First-principles data

[HSEsol] CuAl2-type In2Ag, +1.5% strain along [110], no Poisson relaxation: density of electronic states g(E) within roughly 0.2 eV on either side of the Fermi level = 0.305 states/eV per atom, strain energy per atom = 1.077 meV/atom, uniaxial stress σ (positive in tension) = 0.972 GPa
[PET-MAD-S 1.6 (machine-learned potential)] SnCd3S3Se in P4/mmm: elastic constant C44 = 25.87 GPa, Voigt-Reuss-Hill Poisson ratio ν_VRH = 0.299, longitudinal wave velocity of the polycrystalline aggregate = 4.219 km/s, transverse wave speed c_T in a polycrystalline solid = 2.259 km/s, θ_D from elastic constants = 269.0 K
[r2SCAN meta-GGA] GaZnLa in P63/mmc: length of lattice vector a = 4.489 angstrom, lattice constant c = 8.069 angstrom, calculated density = 6.463 g/cc, mean nearest-neighbor separation = 2.822 angstrom
[r2SCAN meta-GGA] ZnCu6Ni in P4/mmm, biaxial ε_∥ = -0.75%, (001) plane: length of lattice vector a = 5.047 angstrom, lattice constant c = 3.610 angstrom, calculated density = 9.125 g/cc, mean nearest-neighbor separation = 2.505 angstrom, minimum distance from Ni to its nearest neighbors = 2.520 angstrom, longest Ni–X distance (X = first-shell neighbor) = 2.524 angstrom
[r2SCAN+D3(BJ)] C28H22O2S4 in P21/c, under an applied pressure of 0.5 GPa: relative change in volume ΔV/V_0 = -3.919 %
[B1WC] HgAg4Ge2O7 in Cc: theoretical band gap E_g = 0.85 eV
[WC] Mn4TiSc in F-43m, tetrahedral spin order (remark: doubtful: it includes the strain energy of another functional's geometry): energy difference ΔE with respect to the FM-initialised solution = 6.292 meV per Mn atom
[DFT (PBEsol)] In3Pd2Y in P6/mmm (remark: without LO-TO splitting): top zone-centre optical mode = 249 cm^-1
[r2SCAN meta-GGA] Cs4Ca2Cl4IBr3 in Amm2, +1% uniaxial strain along [010], other dimensions held: theoretical minimum direct band gap = 5.046 eV
[DFT (PBEsol)] HgCdMg2Se4 in I-42m: V/N = 27.3 Å3/atom
[AM05] 2H delafossite AlCuO2, biaxial ε_∥ = +0.5%, (10-10) plane: effective mass of electrons = 0.63 m_e
[HSE06 hybrid DFT] TaV2C2 in Immm: V/N = 11.2 Å3/atom
[DFT (PBEsol)] Sc2YBN4 in Pmmm: formation energy = -1.02 eV/atom
[HSE06 hybrid DFT] BiLuSr2O6 in C2/m, biaxial ε_∥ = +0.8%, (010) plane: theoretical band gap E_g = 3.59 eV
[optPBE-vdW] Li2TeS4 in I-42m: V/N = 25.3 Å3/atom
[r2SCAN meta-GGA] YTiAu6 in P1, P1 order with 67% unlike pairs: density of electronic states g(E) within roughly 0.4 eV on either side of the Fermi level = 0.494 states/eV per atom, relative energy E_rel (reference: Pmm2 ordering) = 6.626 meV/atom